Simulation summary

| Crystal | System | Functional | Shortest Ta-Cu distance [Å] | Bader charge of the Ta solute [e] | Expansion normal to the boundary, relative to the clean one [Å] |
|---|---|---|---|---|---|
| Ta-decorated Σ11 (332)[11̄0] STGB of FCC Cu | substituting for Cu, 0.83 solute atoms per nm² | r²SCAN | 2.56 | 1.21 | 0.03 |